DFT results

Crystal	Space group	Method	Result
(110)-oriented Cu6O8Zn surface	Fm-3m	r²SCAN	work function 5.61 eV
Nb5Mo	C2/m	r²SCAN	bulk modulus 187 GPa
(20-21)-oriented Ru3Si2Th surface	P6/mmm	r²SCAN	work function 4.25 eV
Sb8Te9	R-3m	r2SCAN+rVV10	density 6.37 g/cm³; energy above competing phases -2 meV/atom; cohesive energy 2.76 eV/atom; states at Fermi level 0.01 per eV per atom
AlCa2F7	Pnma	r2SCAN, harmonic	lowest optical phonon at Γ (negative if imaginary) by r2SCAN 65 cm⁻¹; highest phonon at Γ without the LO shift by r2SCAN 681 cm⁻¹; lowest phonon among the waves that double the cell (negative if imaginary) by r2SCAN 43 cm⁻¹; top of the phonon spectrum by r2SCAN 705 cm⁻¹
GaLiZn3	Cmcm	r2SCAN+rVV10	density 6.15 g/cm³; energy above competing phases 38 meV/atom; cohesive energy 2.07 eV/atom; states at Fermi level 0.15 per eV per atom
Al2Cu2STe3	C2	r²SCAN	shear modulus 29 GPa; Young's modulus 76 GPa
(01-12)-oriented Ca2Fe2Ni15 surface	R-3m	r²SCAN	surface energy 1.95 J/m²